Simulation summary

According to DFT-PBEsol, HfSnO4 (space group Cmmm) (-0.75% biaxial strain in the (100) plane) has an energy difference ΔE with respect to the unstrained lattice of 2.471 meV atom⁻¹ and a mean in-plane stress σ_∥ (positive = tensile) of -4.114 GPa.
At the DFT (LDA) level, RbBrF2 (space group P63/mmc, no. 194) shows a m_e* of 0.98 mₑ.
At the DFT-r2SCAN level, Ba2GaNbO6 (space group Fm-3m, no. 225) ((111) in-plane biaxial strain of +1.5%) shows a calculated smallest direct gap of 3.642 eV.
According to MS1, RbClF2 (space group R-3m, no. 166) has an enthalpy of formation of -1.73 eV atom⁻¹.